DFT results

Q: What does HSE06 give for an ultrathin sheet of tetragonal lithium copper bromide (LiCuBr<sub>2</sub>) (P-4m2) (1-layer)?
A: The E<sub>vac</sub> − E<sub>VBM</sub> is 6.71 eV.

Q: What does PBEsol give for a N dopant on a C site (N<sub>C</sub>) (next to 1 Si and 3 Sn) in trigonal SnSi<sub>2</sub>C<sub>3</sub> (P3m1) (site fraction 1/12)?
A: The length of lattice vector a is 3.229 Å, the lattice parameter c is 7.991 Å, the ⟨d<sub>NN</sub>⟩ (dopant site, 4-fold coordination) is 2.040 Å and the relative change in volume per atom is -0.965 %.

Q: What does PBE give for orthorhombic indium gallium aluminum antimonide (InGa<sub>2</sub>Al<sub>2</sub>Sb<sub>5</sub>) (Imm2) (remark: without LO-TO splitting)?
A: The highest-frequency Γ mode without LO–TO splitting is 307 cm⁻¹.

Task: estimate the HSE06@PBE result for monoclinic HfMoN<sub>2</sub>O<sub>2</sub>(110) surface (C2/m) (11.2 Å thick).
Answer: electron affinity 3.94 eV